DFT results

## monoclinic Sr2AgIn3 (Cm, monoclinic)
r²SCAN results
Tc using a Morel–Anderson pseudopotential μ* of 0.10: 0.52 K
Tc using a Morel–Anderson pseudopotential μ* of 0.16: 0.00 K

## Zr2ZnN (Cmcm)
r²SCAN results
Tc using a Morel–Anderson pseudopotential μ* of 0.10: 4.8 K
Tc using a Morel–Anderson pseudopotential μ* of 0.16: 2.2 K

## tetragonal V5RuSi2 (P-4m2, tetragonal)
r²SCAN results
Tc using a Morel–Anderson pseudopotential μ* of 0.10: 1.7 K
Tc using a Morel–Anderson pseudopotential μ* of 0.16: 0.26 K

## cubic Co3NiSi8 (Pm-3m, cubic)
r²SCAN results
Tc using a Morel–Anderson pseudopotential μ* of 0.10: 0.13 K
Tc using a Morel–Anderson pseudopotential μ* of 0.16: 0.00 K

## Hf3Se2 (I4/mmm)
PBEsol with spin–orbit coupling results
Tc using a Morel–Anderson pseudopotential μ* of 0.10: 0.00 K
Tc using a Morel–Anderson pseudopotential μ* of 0.16: 0.00 K

## C15 LuRh2 (Fd-3m, cubic)
r²SCAN results
Tc using a Morel–Anderson pseudopotential μ* of 0.10: 0.16 K
Tc using a Morel–Anderson pseudopotential μ* of 0.16: 0.00 K

## tetragonal Sr2Cu6P5 (I4/mmm, tetragonal)
r²SCAN results
Tc using a Morel–Anderson pseudopotential μ* of 0.10: 0.36 K
Tc using a Morel–Anderson pseudopotential μ* of 0.16: 0.00 K

## Ti5C4O (R-3m)
r²SCAN results
Tc using a Morel–Anderson pseudopotential μ* of 0.10: 32 K
Tc using a Morel–Anderson pseudopotential μ* of 0.16: 22 K

## BaSr2Ga2Ge2 (Immm)
r²SCAN results
Tc using a Morel–Anderson pseudopotential μ* of 0.10: 0.65 K
Tc using a Morel–Anderson pseudopotential μ* of 0.16: 0.11 K

## LaCuSb2 (P4/nmm)
PBEsol with spin–orbit coupling results
Tc using a Morel–Anderson pseudopotential μ* of 0.10: 0.25 K
Tc using a Morel–Anderson pseudopotential μ* of 0.16: 0.00 K

## SrNiSn3 (I4mm)
PBEsol with spin–orbit coupling results
Tc using a Morel–Anderson pseudopotential μ* of 0.10: 0.00 K
Tc using a Morel–Anderson pseudopotential μ* of 0.16: 0.00 K

## orthorhombic SrAl2 (Imma, orthorhombic)
r²SCAN results
Tc using a Morel–Anderson pseudopotential μ* of 0.10: 0.00 K
Tc using a Morel–Anderson pseudopotential μ* of 0.16: 0.00 K

## rhombohedral Y4Mg3In (R-3m, rhombohedral)
r²SCAN results
Tc using a Morel–Anderson pseudopotential μ* of 0.10: 0.00 K
Tc using a Morel–Anderson pseudopotential μ* of 0.16: 0.00 K

## Y3Pd20P6 (Fm-3m)
r²SCAN results
Tc using a Morel–Anderson pseudopotential μ* of 0.10: 1.6 K
Tc using a Morel–Anderson pseudopotential μ* of 0.16: 0.54 K

## tetragonal CaAu4Cd2 (I4/mmm, tetragonal)
r²SCAN results
Tc using a Morel–Anderson pseudopotential μ* of 0.10: 0.14 K
Tc using a Morel–Anderson pseudopotential μ* of 0.16: 0.00 K

## La2Rh5B4 (Fmmm)
r²SCAN results
Tc using a Morel–Anderson pseudopotential μ* of 0.10: 0.32 K
Tc using a Morel–Anderson pseudopotential μ* of 0.16: 0.00 K